DFT results

r2SCAN+rVV10 predicts that the (100) surface of NbOCl2 [C2] has an ionization potential of 6.28 eV.
r2SCAN predicts that a (100)-oriented surface of WPrN3 [Pna21] (remark: 4f levels left out) has an ionization potential of 5.23 eV.
r2SCAN gives the (11$\bar{2}$0) surface of Na$_2$LiTaNb$_2$O$_6$ [R3m, rhombohedral] an ionization potential of 2.66 eV.
r2SCAN predicts that the (010) surface of Zn$_7$Ga$_{24}$O$_4$N$_{26}$ [Imm2, orthorhombic] has an ionization potential of 4.23 eV.
r2SCAN+rVV10 predicts that the (10$\bar{1}$1) surface of K$_2$Na$_2$ZnAs$_2$ [R$\bar{3}$m, rhombohedral] has an ionization potential of 2.40 eV.
r2SCAN+rVV10 gives the (001) surface of RuN$_3$F$_2$ [P$\bar{1}$, triclinic] an ionization potential of 6.28 eV.
r2SCAN predicts that the (001) surface of CsZnGaTe3 [C2/c] has an ionization potential of 4.35 eV.
r2SCAN predicts that the (100) surface of GaHf$_2$SbO$_8$ [Immm, orthorhombic] has an ionization potential of 8.02 eV.
r2SCAN predicts that the (2$\bar{1}$$\bar{1}$3) surface of CaGeO$_3$ [R$\bar{3}$, rhombohedral] has an ionization potential of 5.96 eV.
r2SCAN+U predicts that the (001) surface of KMn2FeO6 [C2/m] has an ionization potential of 3.47 eV.
r2SCAN predicts that the (010) surface of Li5NbO5 [C2/m] has an ionization potential of 5.73 eV.
r2SCAN gives the (0001) surface of BaMgPt$_2$O$_6$ [P$\bar{3}$1m, trigonal] an ionization potential of 2.28 eV.
r2SCAN gives the (001) surface of Cs$_3$VO$_4$ [Pmmn, orthorhombic] an ionization potential of 4.60 eV.
r2SCAN+rVV10 gives the (001) surface of LaAsSe [Pnma] an ionization potential of 5.62 eV.
r2SCAN+U gives the (001) surface of Zn5Ni2O9 [I41/acd] (no spin) an ionization potential of 5.78 eV.
r2SCAN+rVV10 gives the (11$\bar{2}$0) surface of V(OH)F [R3m, rhombohedral] an ionization potential of 3.11 eV.
r2SCAN gives the (110) surface of rutile MgF$_2$ an ionization potential of 9.29 eV.
r2SCAN+rVV10 gives the (11$\bar{2}$0) surface of CdIn$_4$P$_4$Se [R3m, rhombohedral] an ionization potential of 5.47 eV.
r2SCAN predicts that the (01$\bar{1}$2) surface of Co$_4$Al$_2$O$_9$ [P$\bar{3}$c1, trigonal] (spin polarization neglected) has an ionization potential of 5.65 eV.
r2SCAN+rVV10 predicts that the (0001) surface of MgGa$_2$S$_4$ [R$\bar{3}$m, rhombohedral] has an ionization potential of 5.77 eV.
r2SCAN+rVV10 predicts that the (0001) surface of BiGeTe$_3$ [R$\bar{3}$, rhombohedral] has an ionization potential of 5.24 eV.
r2SCAN gives the (010) surface of InCl [Cmcm] an ionization potential of 4.53 eV.
r2SCAN+rVV10 predicts that the (0001) surface of CaBi$_2$O$_4$ [R$\bar{3}$m, rhombohedral] has an ionization potential of 4.72 eV.
r2SCAN+rVV10 gives the (11$\bar{2}$3) surface of RbCu$_3$Se$_2$ [R$\bar{3}$m, rhombohedral] an ionization potential of 3.43 eV.
r2SCAN gives the (010) surface of wolframite-type MgMoO$_4$ an ionization potential of 7.18 eV.
r2SCAN+rVV10 gives the (001) surface of K2CuV2O7 [P-421m] an ionization potential of 4.14 eV.
r2SCAN gives the (01$\bar{1}$8) surface of Ca$_3$Zn$_4$ON$_4$ [R$\bar{3}$m, rhombohedral] an ionization potential of 3.31 eV.
r2SCAN+rVV10 predicts that the (11$\bar{2}$0) surface of SnSiF$_6$ [R$\bar{3}$m, rhombohedral] has an ionization potential of 8.92 eV.
r2SCAN predicts that the (101) surface of BaAuF [P4/nmm, tetragonal] has an ionization potential of 3.85 eV.
r2SCAN+U gives the (11-1) surface of FeVO4 [P-1] an ionization potential of 7.30 eV.
r2SCAN predicts that the (110) surface of HfTi$_2$O$_6$ [P4$_2$/mnm, tetragonal] has an ionization potential of 7.67 eV.
r2SCAN gives the (111) surface of antifluorite Li$_2$S [Fm$\bar{3}$m, cubic] an ionization potential of 4.80 eV.